Relaxed structures from a DFT study of interstitial N near the interface of SiO2 on Si(001) (model 2)

They can include metastable forms and reference structures, such as a clean host or a free molecule. Learned potentials proposed many of the starting structures, and made any amorphous part.

A periodic cell (H6O84Si167), relaxed in r2SCAN:
257
Lattice="12.1738 0 0 0 12.1738 0 0.0833 -0.0539 29.9199" pbc="T T T"
H 12.142 8.175 0.053
Si 9.085 6.938 0.192
Si 7.043 10.736 0.534
O 7.869 7.924 0.647
Si 4.115 5.234 0.659
Si 0.946 0.398 0.81
O 8.619 5.566 0.915
O 3.86 6.783 1.049
H 3.537 1.22 1.116
Si 10.07 2.998 1.083
Si 11.178 7.746 1.081
O 2.055 11.411 1.136
Si 4.923 1.747 1.214
Si 0.033 4.085 1.218
Si 10.921 11.635 1.254
Si 7.329 8.829 1.926
O 2.993 9.09 1.879
Si 6.158 0.042 2.206
Si 8.744 4.584 2.222
Si 1.143 2.323 2.293
Si 4.746 3.748 2.363
Si 3.546 7.638 2.406
Si 2.522 10.555 2.449
Si 9.93 1.141 2.475
Si 12.063 6.06 2.456
Si 11.003 9.645 2.457
Si 6.748 4.267 3.525
Si 5.597 7.991 3.492
Si 7.938 0.655 3.629
Si 9.04 9.18 3.611
Si 4.362 11.489 3.607
Si 2.966 2.997 3.674
Si 1.802 6.669 3.7
Si 10.281 5.452 3.813
Si 0.643 10.216 3.822
Si 11.655 1.804 3.87
Si 6.137 6.121 4.886
Si 3.685 1.155 4.97
Si 7.316 2.473 4.982
Si 2.398 4.83 5.044
Si 9.647 7.344 5.036
Si 4.945 9.704 5.005
Si 8.5 10.987 5.009
Si 0.055 12.099 5.127
Si 10.979 3.648 5.15
Si 1.227 8.424 5.162
Si 5.494 1.826 6.342
Si 4.298 5.478 6.297
Si 1.902 0.558 6.415
Si 9.118 3.029 6.419
Si 7.864 6.7 6.395
Si 11.506 7.885 6.428
Si 3.108 9.091 6.394
Si 6.71 10.354 6.393
Si 10.339 11.537 6.401
Si 0.622 4.264 6.479
Si 6.104 0.005 7.728
Si 4.887 3.66 7.703
Si 3.685 7.27 7.734
Si 9.74 1.191 7.763
Si 1.253 2.393 7.768
Si 8.508 4.87 7.755
Si 12.148 6.085 7.809
Si 7.289 8.529 7.758
Si 10.942 9.726 7.778
Si 2.491 10.915 7.772
Si 7.92 0.578 9.112
Si 11.586 1.776 9.12
Si 3.072 3.044 9.103
Si 6.693 4.246 9.112
Si 10.324 5.46 9.147
Si 1.838 6.716 9.111
Si 5.472 7.917 9.116
Si 9.112 9.121 9.124
Si 0.625 10.335 9.111
Si 4.304 11.569 9.115
Si 3.676 1.211 10.473
Si 7.278 2.387 10.459
Si 10.947 3.603 10.462
Si 2.443 4.879 10.45
Si 6.105 6.099 10.455
Si 9.731 7.316 10.483
Si 1.231 8.537 10.497
Si 4.894 9.754 10.483
Si 8.537 10.946 10.5
Si 12.195 12.132 10.517
Si 9.111 2.95 11.795
Si 0.601 4.269 11.79
Si 4.284 5.484 11.798
Si 7.91 6.725 11.834
Si 11.547 7.947 11.846
Si 3.057 9.194 11.84
Si 1.87 0.593 11.853
Si 5.472 1.796 11.871
Si 6.714 10.36 11.858
Si 10.37 11.498 11.896
Si 1.253 2.462 13.133
Si 8.47 4.807 13.059
Si 12.107 6.088 13.135
Si 3.705 7.343 13.108
Si 9.716 1.149 13.216
Si 4.872 3.665 13.183
Si 7.386 8.581 13.231
Si 10.998 9.707 13.349
Si 2.465 10.974 13.3
Si 6.044 12.133 13.263
Si 1.816 6.778 14.345
Si 11.604 1.834 14.446
Si 10.23 5.402 14.426
Si 3.043 3.094 14.531
Si 6.728 4.232 14.516
Si 5.527 7.951 14.489
Si 7.88 0.506 14.603
Si 0.66 10.403 14.722
Si 4.27 11.523 14.739
Si 9.171 9.099 14.755
Si 2.432 5.044 15.733
Si 10.956 3.627 15.786
Si 6.289 6.158 15.787
Si 3.649 1.31 15.949
Si 7.394 2.42 15.874
Si 9.328 6.991 15.913
Si 1.338 8.464 15.925
Si 12.169 0.171 15.977
Si 4.906 9.587 16.085
Si 8.517 10.954 16.143
O 7.786 6.579 16.449
O 12.16 8.033 16.765
Si 0.417 4.757 17.024
Si 4.191 6.052 17.014
Si 10.137 0.22 17.215
Si 5.537 1.983 17.204
Si 9.37 2.553 17.189
Si 1.743 1.066 17.307
Si 3.302 8.269 17.3
Si 11.256 6.805 17.355
Si 6.757 9.976 17.522
O 5.244 3.335 18.057
H 2.098 0.049 18.328
O 5.981 0.874 18.302
Si 1.345 3.166 18.464
O 9.194 3.301 18.665
Si 4.224 4.429 18.672
O 10.465 9.841 18.807
O 10.932 7.177 18.907
O 3.049 8.546 18.909
O 2.798 3.714 18.978
Si 5.989 11.597 18.999
Si 10.643 11.405 19.254
Si 7.106 8.469 19.423
O 6.279 7.048 19.466
Si 10.255 8.46 19.626
O 4.505 11.321 19.595
O 0.445 2.918 19.785
O 8.672 8.187 19.778
O 12.15 11.658 19.828
O 4.84 4.905 20.089
Si 8.948 3.081 20.255
O 7.011 11.604 20.259
O 8.05 1.764 20.466
Si 2.984 8.316 20.515
O 9.632 11.771 20.478
Si 5.397 6.315 20.637
H 6.526 9.224 20.555
O 2.372 0.015 20.839
O 1.485 7.874 20.939
Si 8.217 0.232 20.957
O 10.336 2.802 21.021
O 8.225 4.353 20.952
O 4.117 7.253 20.999
O 11.047 8.682 21.01
Si 3.686 11.245 20.983
Si 11.927 2.716 21.219
Si 0.792 12.07 21.173
O 3.267 9.715 21.257
Si 0.077 7.885 21.745
O 0.208 1.274 21.776
O 11.745 6.354 21.816
O 6.339 5.926 21.905
O 4.613 11.707 22.217
O 0.168 3.827 22.297
Si 7.351 4.705 22.282
O 0.667 10.936 22.291
H 8.13 0.123 22.415
O 6.584 3.346 22.739
Si 12.039 5.26 22.955
O 0.182 8.592 23.209
O 8.272 5.155 23.543
Si 0.074 10.173 23.567
O 1.177 5.769 23.726
Si 4.619 -0.023 23.765
O 4.96 1.548 23.786
O 10.73 10.7 23.785
O 10.835 5.261 24.014
Si 6.129 2.597 24.103
O 3.157 11.865 24.397
Si 9.441 4.745 24.596
O 5.73 11.371 24.626
O 9.572 3.132 24.719
O 7.354 1.799 24.817
O 8.226 10.608 24.767
O 0.973 10.48 24.885
O 3.268 5.17 25.004
O 5.63 6.329 24.951
O 6.337 8.855 24.951
Si 9.748 11.058 25.021
O 5.541 3.719 25.096
O 9.694 0.5 25.23
Si 1.687 5.375 25.192
Si 6.747 10.365 25.348
Si 8.857 1.874 25.433
Si 4.775 5.068 25.497
Si 2.405 10.951 25.49
O 0.998 3.953 25.606
Si 6.064 7.577 25.881
O 3.325 9.678 25.882
O 9.2 5.425 26.05
O 1.329 6.592 26.204
O 10.324 10.144 26.223
O 2.933 2.436 26.571
O 7.396 7.224 26.724
O 0.471 1.532 26.808
Si 1.394 2.888 26.768
O 4.873 7.883 26.931
O 2.18 11.739 26.881
O 8.783 2.204 27.012
O 6.694 10.517 26.979
O 4.752 5.141 27.113
H 3.643 2.641 27.189
Si 8.296 5.998 27.264
Si 3.749 8.975 27.287
O 12.041 8.476 27.489
Si 1.118 7.408 27.59
Si 11.151 9.848 27.567
Si 0.925 0.209 27.664
O 7.326 4.791 27.766
O 12.031 11.184 27.842
O 2.446 8.278 27.941
O 5.448 2.901 28.081
O 1.142 3.672 28.144
Si 5.789 4.493 28.153
O 5.519 0.276 28.257
O 4.437 10.036 28.314
Si 5.851 10.85 28.352
O 9.303 0.132 28.486
Si 8.891 1.699 28.528
O 9.178 6.569 28.505
O 0.933 6.259 28.735
O 10.029 9.766 28.761
Si 5.878 1.655 29.038
O 1.287 0.727 29.159
O 7.473 1.795 29.292
Si 1.322 4.766 29.297
O 9.89 2.632 29.392
O 5.505 5.116 29.609
Si 9.411 11.075 29.577
O 2.897 4.696 29.738

A periodic cell (H12NO168Si334, charge +1), relaxed in HSE06:
515
Lattice="12.1738 12.1738 0 -12.1738 12.1738 0 0.0833 -0.0539 29.9199" pbc="T T T"
H -0.061 8.17 0.078
H -0.064 20.338 0.066
Si -3.122 6.938 0.215
Si -3.122 19.113 0.219
Si -5.149 10.741 0.554
Si 7.034 10.744 0.552
Si 4.12 5.255 0.689
O -4.329 7.918 0.694
O 7.844 7.921 0.691
Si 4.109 17.434 0.682
Si -11.236 12.575 0.84
Si 0.936 12.574 0.838
O -3.563 5.563 0.941
O -3.564 17.74 0.948
Si -2.114 3.006 1.115
O 3.913 6.805 1.092
Si -1.023 7.745 1.107
Si -2.119 15.179 1.11
O 3.914 18.983 1.093
Si -1.022 19.921 1.101
Si 0.019 4.093 1.248
O -10.121 11.428 1.175
O 2.051 11.427 1.175
H -8.642 13.403 1.187
H 3.537 13.399 1.166
Si 4.924 13.929 1.241
Si 0.014 16.268 1.231
Si -1.258 11.633 1.287
Si 10.915 11.636 1.282
Si -7.254 13.93 1.251
O 2.999 9.1 1.909
O 3 21.278 1.913
Si -4.854 8.842 1.96
Si 7.322 8.843 1.958
Si -6.013 12.223 2.231
Si 6.161 12.222 2.228
Si 1.139 2.333 2.312
Si -3.431 4.593 2.252
Si 1.135 14.51 2.303
Si -3.43 16.765 2.254
Si 3.558 7.655 2.436
Si -7.422 15.935 2.387
Si 4.747 15.934 2.376
Si 3.557 19.832 2.438
Si -0.119 6.069 2.483
Si -1.171 9.644 2.487
Si -9.65 10.565 2.478
Si 2.524 10.562 2.475
Si -2.241 13.32 2.502
Si 9.93 13.319 2.501
Si -0.12 18.242 2.474
Si -1.173 21.82 2.481
Si -6.575 8.012 3.533
Si 5.601 8.011 3.529
Si 6.744 16.448 3.547
Si -3.134 9.191 3.636
Si 9.039 9.19 3.635
Si -7.808 11.5 3.631
Si 4.367 11.496 3.628
Si -5.424 16.451 3.551
Si 2.967 3.007 3.689
Si 1.805 6.677 3.714
Si -4.232 12.836 3.651
Si 7.939 12.832 3.651
Si 2.965 15.179 3.681
Si 1.8 18.852 3.709
Si -1.894 5.463 3.838
Si 0.648 10.216 3.846
Si -1.891 17.636 3.837
Si 0.642 22.393 3.841
Si -0.518 1.812 3.887
Si -0.515 13.989 3.886
Si -6.033 6.129 4.906
Si 6.146 6.132 4.908
Si -7.224 9.724 5.037
Si 4.953 9.72 5.034
Si -3.668 10.998 5.029
Si 8.501 10.994 5.031
Si -8.482 13.344 4.985
Si 3.689 13.341 4.978
Si -4.849 14.658 4.997
Si 7.316 14.653 4.997
Si 2.405 4.84 5.059
Si -2.524 7.356 5.056
Si 0.062 12.106 5.137
Si 2.401 17.012 5.05
Si -2.525 19.529 5.056
Si 0.057 24.279 5.137
Si -1.191 3.657 5.165
Si 1.242 8.426 5.186
Si -1.188 15.833 5.166
Si 1.232 20.602 5.178
Si 4.308 5.485 6.313
Si 4.299 17.655 6.308
Si -4.305 6.706 6.41
Si -0.659 7.889 6.441
Si -9.063 9.1 6.413
Si 3.126 9.092 6.421
Si -5.454 10.37 6.416
Si 6.716 10.362 6.421
Si -1.823 11.542 6.412
Si 10.345 11.538 6.411
Si -10.27 12.74 6.421
Si 1.909 12.737 6.421
Si -6.669 14.017 6.351
Si 5.496 14.005 6.354
Si -3.047 15.214 6.432
Si 9.121 15.207 6.427
Si -4.304 18.881 6.417
Si -0.663 20.062 6.442
Si 0.629 4.272 6.488
Si 0.632 16.448 6.49
Si -6.054 12.207 7.736
Si 6.104 12.191 7.745
Si -7.268 15.845 7.719
Si 4.892 15.836 7.714
Si 3.69 19.446 7.744
Si 1.265 2.402 7.771
Si -3.658 4.873 7.761
Si -0.015 6.089 7.819
Si 3.712 7.27 7.763
Si -4.879 8.535 7.768
Si 7.295 8.532 7.781
Si -1.218 9.732 7.786
Si -9.686 10.927 7.781
Si 2.501 10.922 7.78
Si -2.417 13.375 7.762
Si 9.75 13.369 7.761
Si 1.266 14.575 7.769
Si -3.656 17.052 7.772
Si -0.02 18.264 7.822
Si -1.227 21.903 7.788
Si -0.578 1.782 9.113
Si 3.088 3.05 9.105
Si -1.84 5.458 9.15
Si 1.853 6.713 9.116
Si -6.697 7.922 9.121
Si -3.05 9.123 9.123
Si 9.123 9.12 9.136
Si 0.64 10.338 9.118
Si -7.863 11.599 9.099
Si 4.307 11.57 9.131
Si -4.231 12.774 9.114
Si 7.934 12.759 9.108
Si -0.571 13.959 9.116
Si 3.081 15.213 9.114
Si -5.464 16.431 9.135
Si 6.701 16.425 9.115
Si 1.843 18.893 9.121
Si 0.622 22.514 9.123
Si 5.501 7.907 9.162
Si -1.839 17.637 9.162
Si -7.277 9.785 10.447
Si -1.211 3.6 10.459
Si 2.47 4.88 10.452
Si -6.059 6.102 10.458
Si -2.434 7.313 10.478
Si 1.245 8.531 10.495
Si 4.896 9.756 10.501
Si -3.624 10.957 10.478
Si 8.54 10.952 10.491
Si 0.038 12.144 10.507
Si 12.195 12.147 10.516
Si -8.484 13.398 10.478
Si 3.677 13.381 10.494
Si -4.858 14.578 10.475
Si 7.305 14.567 10.453
Si -1.214 15.773 10.466
Si 2.453 17.05 10.451
Si -6.023 18.265 10.517
Si -2.429 19.491 10.5
Si 1.232 20.712 10.505
Si 0.627 4.253 11.772
Si 4.299 5.484 11.822
Si -4.252 6.729 11.835
Si -0.611 7.931 11.832
Si -9.106 9.242 11.806
Si -5.462 10.384 11.812
Si -10.299 12.771 11.847
Si -3.027 15.132 11.832
Si 9.131 15.134 11.8
Si 0.614 16.429 11.786
Si 4.288 17.665 11.795
Si 3.062 9.173 11.856
Si 6.726 10.363 11.852
Si -1.788 11.507 11.861
Si 10.357 11.525 11.883
Si 1.868 12.75 11.882
Si -6.668 13.98 11.86
Si 5.505 13.963 11.852
Si -4.195 18.876 11.911
Si -0.621 20.116 11.866
Si 1.268 2.455 13.13
Si -3.656 4.821 13.07
Si -0.022 6.069 13.106
Si 3.714 7.334 13.148
Si 4.923 15.834 13.149
Si -0.034 18.239 13.139
Si 3.735 19.576 13.051
Si -4.797 8.617 13.176
Si 7.391 8.596 13.233
Si -6.126 12.133 13.238
Si -2.457 13.294 13.214
Si 9.695 13.331 13.232
Si 1.236 14.626 13.15
Si -7.238 15.839 13.179
Si -3.56 16.97 13.18
Si -1.176 9.713 13.288
Si 2.43 10.927 13.32
Si -9.719 10.985 13.303
Si 6.052 12.13 13.258
Si -1.183 21.915 13.319
Si 1.831 19.042 14.264
Si -0.569 1.819 14.434
Si -1.874 5.419 14.424
Si 1.819 6.731 14.371
Si 3.105 3.043 14.492
Si -6.635 8 14.459
Si 5.553 7.953 14.514
Si -0.581 13.945 14.469
Si 3.092 15.228 14.472
Si -5.389 16.435 14.536
Si 6.756 16.447 14.508
Si -4.301 12.661 14.59
Si 7.841 12.73 14.641
Si -1.762 17.523 14.614
Si -3.019 9.168 14.659
Si 9.169 9.168 14.721
Si 0.612 10.299 14.736
Si -7.897 11.53 14.717
Si 4.27 11.462 14.7
Si 0.619 22.604 14.712
Si 2.796 17.344 15.467
Si 2.558 4.978 15.682
Si -5.729 6.253 15.736
Si -1.203 3.61 15.763
Si -2.713 7.123 15.799
Si -4.798 14.579 15.834
Si -5.766 18.375 15.817
Si 3.643 13.41 15.886
Si 7.325 14.663 15.922
Si -2.701 19.274 15.887
Si 1.211 20.633 15.889
Si -0.026 0.185 16.007
Si 1.176 8.33 15.972
Si -0.059 12.237 15.983
Si -8.513 13.459 15.955
Si -1.148 15.619 15.99
Si -7.293 9.609 16.064
Si 4.873 9.563 16.107
Si -3.703 10.936 16.143
Si 8.488 10.998 16.162
O -4.241 6.682 16.382
O -4.244 18.825 16.429
Si 0.615 4.488 16.941
Si 4.361 18.356 16.895
Si 4.256 6.024 17.006
Si -0.685 7.286 17.109
N 0.252 15.741 17.066
Si 1.245 17.122 17.114
Si -0.58 19.615 17.104
Si -2.095 12.37 17.245
Si 10.099 12.466 17.24
Si -6.617 14.136 17.195
Si 5.42 14.156 17.213
Si -2.904 14.677 17.222
Si 9.337 14.799 17.174
Si 3.233 20.475 17.226
Si 3.229 8.206 17.274
Si 1.813 12.907 17.276
Si -10.385 13.11 17.339
Si -5.447 9.92 17.542
Si 6.739 9.994 17.544
O -0.046 5.859 17.579
O 0.32 18.321 17.645
O 4.76 15.363 18.114
O -6.863 15.478 18.077
H 2.208 11.838 18.216
H -10.032 11.973 18.223
O -6.118 12.993 18.229
O 5.96 13.071 18.279
Si 1.111 14.898 18.289
O 2.261 16.306 18.376
Si 1.464 3.023 18.515
O -0.943 8.046 18.508
Si 3.986 16.717 18.475
O -0.819 20.423 18.477
O -3.026 3.41 18.625
Si 4.285 4.4 18.682
O -3.149 15.423 18.683
O 2.992 20.685 18.841
O 2.999 8.502 18.877
O 2.895 3.633 19.021
Si -6.158 11.589 19.014
Si 5.999 11.64 19.026
O -2.327 10.119 19.208
O 9.842 10.209 19.22
Si -5.004 8.291 19.343
Si 7.295 8.416 19.335
O -3.327 20.028 19.333
Si -1.71 11.597 19.411
Si 10.47 11.687 19.411
O -6.009 6.984 19.451
O 6.253 7.167 19.509
O -3.434 7.813 19.468
Si -1.948 20.86 19.524
Si -2.01 8.59 19.565
O -7.656 11.41 19.614
O 4.516 11.376 19.629
O 0.445 14.987 19.735
O 0.491 2.952 19.808
O -0.139 11.643 19.863
O -0.134 23.864 19.857
O 4.423 17.159 19.963
O 4.907 4.946 20.068
O -5.109 11.645 20.249
Si 8.906 15.408 20.22
O 7.05 11.732 20.256
Si -3.326 15.322 20.292
O 7.89 14.179 20.447
Si 2.925 8.309 20.485
Si 2.893 20.533 20.456
Si 5.383 6.375 20.645
H -5.314 9.09 20.551
H 7.143 9.232 20.56
O -2.54 12.229 20.648
O -4.316 14.104 20.646
Si 5.203 18.461 20.585
O 9.637 12.297 20.658
O -9.868 12.233 20.795
O 2.299 12.17 20.79
O -1.86 2.927 20.938
O 1.419 7.912 20.915
O -1.875 15.039 20.942
O 1.396 20.109 20.882
O -3.967 4.499 20.954
O 4.053 7.247 20.981
O -1.246 8.595 20.974
Si -8.544 11.302 20.956
Si 3.635 11.254 20.974
Si 8.104 12.684 21.015
O -3.955 16.638 20.995
O 4.021 19.489 20.989
O -1.246 20.801 20.962
Si -4.07 12.566 21.067
Si -0.282 2.768 21.204
O 3.236 9.716 21.195
O -8.985 9.77 21.151
Si -11.442 12.116 21.173
Si 0.728 12.068 21.18
Si -0.301 14.887 21.178
Si 0.007 7.879 21.707
Si -0.002 20.082 21.702
O 0.137 1.316 21.764
O -0.439 6.336 21.787
O 0.155 13.46 21.764
O 6.111 17.959 21.829
O -0.45 18.539 21.793
O -5.861 18.182 21.927
O -7.649 11.712 22.224
O 4.519 11.708 22.234
O 0.151 16.027 22.202
O 0.116 3.834 22.327
O 0.625 10.959 22.314
Si 7.264 16.889 22.268
Si -4.856 16.961 22.319
O 0.632 23.163 22.295
H -4.242 12.354 22.504
H 7.912 12.584 22.462
O 6.597 15.483 22.732
O -5.633 15.61 22.77
Si -0.166 17.434 22.921
Si -0.204 5.271 22.963
O 0.094 8.604 23.161
O 0.104 20.809 23.151
O -4.034 5.225 23.539
Si 0.028 10.171 23.575
O -3.939 17.388 23.588
Si 0.036 22.38 23.557
O -7.219 13.735 23.743
O 1.133 17.92 23.718
O 1.077 5.782 23.774
O -1.48 10.712 23.814
O 10.699 10.737 23.799
Si -7.587 12.172 23.767
Si 4.573 12.15 23.781
O 4.932 13.716 23.775
O -1.46 5.299 23.956
O -1.374 17.41 23.97
Si -6.095 14.818 24.105
Si 6.087 14.776 24.102
O -9.034 11.904 24.43
O 3.123 11.873 24.433
Si -2.845 4.803 24.575
O -6.463 11.387 24.602
O 5.696 11.363 24.612
Si -2.76 16.944 24.613
O -2.72 3.192 24.708
O -2.648 15.332 24.742
O -3.982 10.602 24.8
O 8.194 10.629 24.782
O -4.87 14.04 24.842
O 0.954 10.444 24.876
O 7.281 14.002 24.885
O 0.961 22.654 24.859
O 3.19 5.219 25.041
O 5.567 6.342 24.967
O -5.888 8.872 24.972
O 6.316 8.86 24.965
Si -2.467 11.074 25.044
Si 9.71 11.1 25.027
O 5.46 15.926 25.029
O 3.208 17.392 25.025
O 5.576 18.53 24.959
O -6.745 15.904 25.092
Si 1.609 5.402 25.233
O -2.548 12.693 25.22
O 9.637 12.718 25.204
Si 1.625 17.568 25.201
Si -5.471 10.381 25.36
Si 6.715 10.373 25.355
Si 8.803 14.088 25.449
Si 4.7 5.09 25.514
Si 2.363 10.946 25.507
Si -9.804 10.977 25.496
Si -3.366 14.075 25.452
Si 4.719 17.266 25.488
O 0.952 16.149 25.638
O 0.93 3.983 25.662
Si -6.169 7.595 25.899
Si 6.029 7.583 25.892
O -8.885 9.714 25.904
O 3.29 9.689 25.915
O -3.049 5.486 26.032
O -2.971 17.625 26.07
O 1.253 6.625 26.233
O 10.295 10.207 26.237
O 1.244 18.796 26.188
O -1.875 10.182 26.251
O -9.291 14.623 26.547
O 2.9 14.619 26.534
O -4.808 19.393 26.718
Si 1.358 2.908 26.802
O -4.849 7.245 26.758
Si 1.375 15.078 26.785
O 0.423 1.564 26.869
O -7.368 7.891 26.937
O 4.849 7.898 26.947
O 2.115 11.744 26.884
O -10.057 11.766 26.876
O 0.44 13.733 26.856
O -5.544 10.547 26.986
O 6.65 10.536 26.983
O -3.411 14.374 27.035
O 8.798 14.397 27.031
O 4.711 5.145 27.128
O 4.721 17.304 27.102
H -8.576 14.787 27.168
H 3.611 14.777 27.161
Si -3.935 6.023 27.277
Si -8.476 8.992 27.302
Si 3.723 8.981 27.313
Si -3.907 18.178 27.275
O -0.16 8.511 27.531
O -0.186 20.674 27.494
Si 1.079 7.431 27.624
Si -1.057 9.876 27.599
Si 1.058 19.601 27.584
Si -1.064 22.053 27.58
Si -11.288 12.401 27.694
Si 0.888 12.4 27.694
O -4.886 16.967 27.748
O 7.285 16.971 27.759
O -0.186 11.212 27.879
O 2.387 20.467 27.933
O -0.176 23.375 27.874
O 2.422 8.281 27.962
O -6.763 15.077 28.098
O 5.41 15.073 28.091
Si 5.752 16.663 28.149
O 1.178 3.687 28.189
O 1.189 15.858 28.17
Si -6.417 16.667 28.155
O -7.774 10.031 28.339
O 4.418 10.036 28.34
O -6.711 12.453 28.302
O 5.489 12.451 28.291
Si -6.368 10.857 28.374
Si 5.827 10.855 28.369
O -3.055 6.577 28.526
O -2.887 12.324 28.536
O 9.291 12.334 28.529
Si 8.878 13.897 28.549
O -3.051 18.746 28.532
Si -3.312 13.884 28.554
O 0.886 18.444 28.72
O 0.903 6.275 28.761
O -2.178 9.785 28.787
O -2.182 21.965 28.772
Si -6.333 13.835 29.06
Si 5.854 13.835 29.052
O -10.901 12.895 29.189
O 1.274 12.897 29.187
Si 1.309 4.792 29.334
O -4.739 13.969 29.298
O 7.447 13.988 29.285
Si 1.299 16.97 29.312
O -2.314 2.654 29.429
O -2.33 14.824 29.425
Si -2.784 11.089 29.614
Si 9.394 11.095 29.605
O -6.689 17.285 29.613
O 5.467 17.288 29.6
O 2.869 4.751 29.814
O 2.853 16.944 29.806
